DFT results

beta-silicon nitride [P6_3/m], substitutional gallium on the silicon site / r2SCAN with HSE06 band edges (remark: this method missed its lab check) / highest stable charge state 0.00 e / lowest stable charge state -1 e
zinc-blende Ge0.5Si0.5 [F-43m], gold at an interstitial site / HSE06 (remark: a lower state may be missing; a further charge may be stable; this method missed its lab check) / highest stable charge state 1 e / lowest stable charge state 0.00 e